According to r2SCAN+SOC, BaIrAs2 (#166) has an enthalpy of formation of -0.79 eV per atom.

At the HSE level, tristrontium dinitride (#12) shows an enthalpy of formation of -0.41 eV per atom. Experiment gives Sr3N2 (phase not stated) a formation enthalpy of -93.4 kcal/mol (298 K).

At the r2SCAN+D3(BJ) level, B2Se2ClF (Amm2) shows an enthalpy of formation of -0.95 eV per atom.

According to r²SCAN, ZrNbTiN3 (P-3m1) has an enthalpy of formation of -1.64 eV per atom.

According to PET-OMat-S (machine-learned potential), CuNb2Sb3 (P-4m2) has an enthalpy of formation of -0.16 eV per atom.

At the r²SCAN level, Sb3Al3N2As4 (P3m1) shows an enthalpy of formation of 0.01 eV per atom.

According to GGA-PBEsol, KZn2BO3Cl2 (R32) has an enthalpy of formation of -1.87 eV per atom.

According to r2SCAN+D3(BJ), Sc3Al2GaN6 (P3m1) has an enthalpy of formation of -1.55 eV per atom.